First-principles data

bare W(110), C atom (in C4H10AlO; bonded to H, O and 2 C) of reacted AlMe2(OiPr) (split into C4H10AlO (on W) and CH3 (on W)), coverage 0.88 per nm² | RPBE ΔSCF on r2SCAN+rVV10 geometries (remark: not checked against measurements; other products may be lower) | core-level C 1s binding-energy shift (relative to C bonded to H, O and 2 C in gaseous AlMe2(OiPr), after adding the adsorbate-free surface's work function): -0.55 eV
HexSH adsorbed on bare Ru(0001), coverage 0.99 per nm², intact | rev-vdW-DF2 (remark: at best metastable, as a reacted form is lower in r2SCAN+rVV10) | d_min(S_ads-Ru_surf): 2.32 Å
monoclinic gallium oxide, F on the O site neighboring C on the O site (FO–CO), charge +1, on the O site with 3 Ga at 1.84 to 1.94 Å, atom: Ga with 4 O at 1.93 to 2.24 Å, 1 C at 1.95 Å and 1 F at 2.26 Å, 2.0 Å from the defect | HSE06 ΔSCF on r2SCAN geometries (remark: such values missed their lab check, which had only other elements) | Ga 2p XPS chemical shift vs. the equivalent site in the defect-free crystal: 0.25 eV | ΔEB(Ga 2p) relative to the perfect-crystal Ga site average: 0.21 eV
one N atom replacing one O atom in a-In₂O₃, site: O, original bonds: In 2.12/2.12/2.18/2.25 Å, Fermi level: CBM, reference states: ½N₂ and ½O₂ | r2SCAN (remark: a learned potential made the glass; not checked against measurements, and a related check on crystals missed; a single hole may be bound too weakly; one site in one model) | E_f (q = 0): 5.04 eV
zinc-blende GeSi [F-43m], Ca on Ge's site | DD-RSH-CAM (remark: not converged with the cell's size; a charge may not be stable; unreliable, as a larger cell changes the relaxation energy greatly) | mean phonon energy Eph for capture of a hole by the -2 charge state: 23 meV
β-Ga₂O₃:Sn (C2/m, [Sn] = 9.5×10²⁰ cm⁻³, on 2.5% of Ga sites), ordered neutral dopants, site CN = 6 (O neighbors), undoped-host lattice (r2SCAN), w/o SOC | HSE06 on r2SCAN geometries (remark: this method missed its lab check) | Fermi level relative to the valence band maximum: 5.044 eV | doping-induced increase in optical bandgap: 0.907 eV | electron Drude effective mass: 0.406 m_0 | plasma energy Ep without background dielectric screening: 1.80 eV
gaseous SnCl2(thf), name: dichloro(tetrahydrofuran)tin | ωB97X-D3(BJ) | shortest central atom–ligand distance d(Sn–Cl): 2.383 Å | longest center-to-ligand Sn–Cl distance: 2.405 Å | r(Sn-O): 2.313 Å | Cl-Sn-Cl bond angle: 97 degrees | minimum bond angle θ(Cl–Sn–O): 85 degrees | max. bond angle Cl-Sn-O: 89 degrees
H₂ on C₆H₆/Mo(110) at a precoverage of 1.1 C₆H₆/nm², surface cell area 1.75 nm² | optB88-vdW//rev-vdW-DF2 (remark: the same calculation in rev-vdW-DF2 missed its lab check on clean surfaces; it may split as it lands; the clean surface's cell may differ in width) | E_ads − E_ads(clean surface), positive if weaker: 0.00 eV
(0001) surface of GaN, three quarters of its topmost gallium atoms capped by OH and the remainder by H₂O, following adsorption of 5.7 HCl per square nanometer, removal of one surface atom as NH3(g), 1.05 nm² surface cell | rev-vdW-DF2//r2SCAN+rVV10 (remark: not checked against measurements; a rebuilt layer, which a real surface needn't reach; an upper bound; the polar slab has an unscreened field; the starting surface has a lower form) | removal energy at the easiest site found, with any ligands taken from the surface: 1.16 eV
a free-standing (001) film of 6 cation layers cut from tetragonal (P42/nmc) ZrO2, indexed on a 3.6 × 3.6 × 5.2 Å cell, with 2 H2O taken up on each face per 26 Å² cell | r2SCAN on r2SCAN+rVV10 geometries (remark: the same calculation in r2SCAN+rVV10 missed its lab check; the film left that phase as it relaxed, and what it became depends on the search) | binding energy per adsorbed H₂O relative to the pristine film (negative for favorable binding): -1.348 eV
Er-doped tetragonal (P42/nmc) HfO₂ with Er on 6.25% of cation sites and compensating vacancies on 1.56% of O sites, no applied stress, one SQS realization with cell contents Hf₃₀Er₂O₆₃ | r2SCAN+rVV10 | volume per cation: 33.06 Å3
gaseous Mo(CO)5, name: pentacarbonylmolybdenum | PBE0-D3(BJ)//ωB97X-D3(BJ) (remark: not checked against measurements) | VEA: 1.77 eV | EA_adiab: 2.00 eV | anion vertical detachment energy: 2.20 eV
bare Mo(110) versus amorphous Si₃N₄ with 4.3 NH₂ and 4.3 NH per nm², initial uptake of MoCl5 after the inhibitor acetylacetone (enol) (100 Pa; a layer with a one-molecule gap in each cell wherever it stays), precursor gas at 10 Pa | transition-state theory on optB88-vdW//r2SCAN+rVV10 (no better than guessing on published processes) (remark: r2SCAN+rVV10 missed its lab check on sticking probabilities; first steps on ideal surfaces, not a film's selectivity; one patch of a glass that a learned potential made; the limits are for a further step that takes 1 s or no time; the slab has a lower form; this approach missed its lab check on selectivity; uptake on Mo(110) may be too high; uptake on Si3N4 may be too high) | lower limit of log10 of the uptake-rate ratio Mo(110)/Si₃N₄ at 250 °C: 0.0 | upper bound for the uptake rate on Mo(110) relative to that on Si₃N₄, as log10, at 250 °C: 7.7
reaction Al(CH3CH(CH2)CH3)(dmap)* → Al(dmap)* + CH3CH(CH2)CH3* on Al/Ni-terminated NiAl(110), dmap: 1-dimethylamino-2-propoxide | rev-vdW-DF2 (remark: this method puts whole depositions too far uphill) | energy change of the surface reaction, each species adsorbed on its own: 0.88 eV
amorphous SiO2 with 4.1 OH per nm², tricarbonyl(cycloheptatriene)molybdenum adsorbed on a full inhibitor layer of acetic acid (bound by AcOH + OH* → C2H3O2* + H2O; 3.4 per nm²), less one molecule per cell,, 1.45 nm² cell | r2SCAN+rVV10 (remark: one patch of a glass that a learned potential made; the slab has a lower form) | nearest-neighbor distance from the molecule's H to inhibitor O: 2.36 Å | z(Mo, precursor) − z(top heavy atom, undisturbed layer): 0.1 Å | Q_Bader(adsorbate): 0.00 e
fluorite-type PtSn₂, geometry optimized at the r²SCAN level | HSE06 + Boltzmann transport with a constant mean free path (remark: not checked against measurements) | orbital MR (B ⊥ I, Bλ = 100 T nm, three-axis average): 0.97 % | orbital MR (B ⊥ I, Bλ = 1000 T nm, three-axis average): 33 % | longitudinal orbital MR (three-axis average, field × mean free path = 100 T nm): 0.49 % | longitudinal orbital MR (three-axis average, field × mean free path = 1000 T nm): 8.3 %
a-Si₃N₄ with 4.3 NH₂/nm² and 4.3 NH/nm², reaction N-H* + MoCl5 → N-MoCl4* + HCl, 1.16 nm² supercell, gas pressure 10 Pa | transition-state theory on optB88-vdW//r2SCAN+rVV10 (remark: r2SCAN+rVV10 missed its lab check on sticking probabilities; its edge-sharing tetrahedra may be unusually reactive; one patch of a glass that a learned potential made; the slab has a lower form) | log10 of the reactive sticking probability at 250 °C: 0.0
amorphous GaZnO_x (Ga/Zn = 5/1), 15 O atoms (those within 4 Å of the defect) at an O vacancy holding one H (charge +1; as H on metal; the missing O was bonded to 2 Ga and 1 Zn; nearest metals Ga at 1.9 Å, Ga at 2.0 Å, Ga at 3.2 Å, Ga at 3.3 Å and Zn at 3.5 Å) | r2SCAN (remark: not checked against measurements; a learned potential made the glass; without the cell's charged background, about 0.2 eV higher per unit of positive charge) | average initial-state O 1s BE shift vs. the same atoms in the defect-free cell: -0.01 eV
nitrogen vacancy near the interface of (0001)-oriented Al₀.₂₅Ga₀.₇₅N with Al₂O₃, 6.1 Å into the Al0.25Ga0.75N from interface 2, the N face, (000-1), of Al0.25Ga0.75N against Al2O3, total charge +2, reaction: H in the N vacancy → the vacancy + H on a nearby anion | HSE06 + transition-state theory with a kT/h prefactor (remark: one path at one site in one model; not checked against measurements) | log10 of the ZPE-corrected forward rate constant in s⁻¹ at 125 °C: -15.9 | log10 of the ZPE-corrected forward rate constant in s⁻¹ at 400 °C: -3.9
4H-SiC [P63mc], interstitial K | r2SCAN with HSE06 band edges (remark: the carriers may be the host's own; a lower state may be missing; a further charge may be stable) | single stable charge state of the dopant: 1 e
bare monoclinic HfO2(-111), etch step *HfF + HF(g) → *HfF-F + H (on 1 O) (HF splitting its H-F bond; once the site has reacted with 1 HF), 1.31 nm² cell | ωB97M-V//r2SCAN+rVV10 (remark: not checked against measurements) | reactant adsorption energy before reaction (negative means binding): -1.21 eV | reaction energy from the separated reactants to the product: -1.46 eV
non-crystalline SiCN hydrogenated to 39 at.% H (cell formula Si₃₆N₂₂C₂₈H₅₄), reaction Si-H + HF → Si-F + H2 of one molecule with one Si-H bond, at one 1.49 Å bond picked for a low transition state, with the attacked Si bonded to 1 H, 2 N and 1 C, and the leaving H to 1 Si, in the product | r2SCAN+rVV10 (remark: the glass is a bond-switching model) | q_Bader(attacked Si): 3.04 e | net atomic charge of the molecule's F from Bader analysis: -0.88 e
gaseous TaI, name: tantalum monoiodide | ωB97M-V//ωB97X-D3(BJ) (remark: a ground state's spin is unsure) | energy of the optimised cation relative to the vertically ionised molecule: -0.09 eV
O vacancy in amorphous In–Ga–Zn–O with a cation ratio In:Ga:Zn of 4:2:3, mean over 4 sites with 1 In + 1 Ga + 1 Zn around the O site, Fermi level at the conduction band minimum, against ½O2 | HSE06 (remark: a learned potential made the glass; not checked against measurements) | E_f (q = +2): 3.52 eV
gas-phase electron-impact dissociative ionization e + ReO₃F → ReO₂F⁺ + O + 2e | ωB97M-V//ωB97X-D3(BJ) (remark: not checked against measurements) | thermochemical threshold at 0 K: 15.95 eV
one Se atom on free-standing pristine hexagonal bilayer SiO2 | HSE06-D3(BJ) on r2SCAN+rVV10 geometries (remark: r2SCAN+rVV10 missed the one such barrier measured; the atom probably desorbs more easily than it passes; partly strain, at r2SCAN+rVV10's lattice constant) | activation energy for crossing the sheet from the site where it lands: 1.14 eV
gas-phase dissociative electron attachment e⁻ + HfCp2Cl → HfCp2 + Cl⁻ | ωB97M-V//ωB97X-D3(BJ) (remark: not checked against measurements; a ground state's spin is unsure) | thermochemical threshold at 0 K: 1.93 eV
elementary step *CH₂CH → *C₂H₂ + *H on the Ni/Si-terminated (010) facet of NiSi in the cell setting with b < a < c | optB88-vdW//rev-vdW-DF2 (remark: not checked against measurements) | energy change of the surface reaction, each species adsorbed on its own: -0.07 eV
substitutional N at the O site in low-density amorphous InGaZnO₄ (ρ = 4.75 g/cm³), Fermi level at the conduction band edge, reference states ½N₂ and ½O₂, oxygen site with original nearest neighbors Ga (1.82 Å) and In (2.07, 2.17 Å) | r2SCAN (remark: a learned potential made the glass; not checked against measurements, and a related check on crystals missed; one site in one model) | E_f (q = +1): 6.18 eV | E_f (q = -1): 4.49 eV
aqueous half-reaction [Ir(OH)4(H2O)2] + H⁺ + e⁻ ⇌ [Ir(OH)3(H2O)3] | PBE0-D3(BJ)/SMD//B3LYP-D4 with 12 explicit outer waters (remark: the method's mean absolute error on like measurements is 0.19 V) | standard electrode potential relative to the standard hydrogen electrode (SHE): 0.85 V
Re_Hf in free-standing monolayer 1T-HfS₂ | dielectric-dependent range-separated hybrid r2SCAN (remark: such values missed their lab check) | (−2/−1) charge transition level above the VBM: 2.81 eV | (−2/−1) charge transition level below the CBM: 0.24 eV | vacuum-referenced (-1/-2) charge transition level: -4.68 eV
reaction [Ga(H₂O)₆]³⁺ + C₄H₄O₄²⁻ ⇌ [Ga(C₄H₄O₄)(H₂O)₅]⁺ + H₂O in aqueous solution, ligand, in any protonation state: succinate | LC-ωPBE-D3(BJ)/SMD//B3LYP-D4 with no outer waters (remark: the same calculation in ωB97M-V/SMD missed its lab check; the method's mean absolute error on like measurements is 8.8 log units) | lg K for complex formation at 25 °C: 22.0